* Ca3PCl3 (Pm-3m), (110) surface: r2SCAN meta-GGA E_surf 0.60 J/m²
* Mg4TeSe2S (I-42m), (103) surface: r2SCAN meta-GGA E_surf 0.63 J/m²
* ScAsTe (Pnma, no. 62), (103) face: r2SCAN meta-GGA E_surf 0.61 J/m²
* lead monotelluride (PbTe) (P63/mmc, no. 194), (20-23) face: r2SCAN+rVV10 E_surf 0.37 J/m²
* P4Se5 (Pna21, no. 33), (111) face: r2SCAN+D4 E_surf 0.12 J/m²
* K2CuP (Cmcm), (100) surface: r2SCAN meta-GGA E_surf 0.30 J/m²
* La3Ni4Ga4 intermetallic (I-43m, no. 217), (110) face: r2SCAN meta-GGA E_surf 1.24 J/m²
* Ba2ScOsO6 (Fm-3m), (210) surface: r2SCAN meta-GGA E_surf 1.47 J/m²
* lutetium molybdenum oxide Lu2Mo4O15 (P21/c, no. 14), (010) face: r2SCAN meta-GGA E_surf 0.55 J/m²
* SrAg2GeS4 (Ama2, no. 40), (001) face: r2SCAN meta-GGA E_surf 0.32 J/m²
* perovskite potassium magnesium hydride, (210) face: r2SCAN meta-GGA E_surf 0.59 J/m²
* cesium indium oxide Cs3InO3 (P21/c, no. 14), (001) face: r2SCAN meta-GGA E_surf 0.29 J/m²